DFT results

According to r²SCAN, the recoil ejection of F from the surface of initially adsorbate-free W(110) slab with F added at an areal density of 28.3 nm⁻² (momentum imparted along the outward normal to the topmost atom, F, held to the surface by 1 F-W bond, 0.85 nm² surface cell at 0 K) has a bond length d_F–W to the substrate before the impulse of 1.84 angstrom, a net Bader charge of the kicked fluorine atom prior to recoil of -0.51 e and an average Bader charge on the bonded W neighbours prior to recoil of 3.03 e.